Compound, Symmetry, Functional, Formation enthalpy [eV atom⁻¹], experimental value
alpha-strontium metasilicate, "C2/c, No. 15", "BEEF-vdW, with its ensemble's spread", -3.07, formation enthalpy = -1633.9 kJ/mol (298 K)
Heusler Ru2MnGe, -, "PET-OMATPES (a learned potential that was trained on r2SCAN), at its own relaxed structure and not DFT's", -0.39, -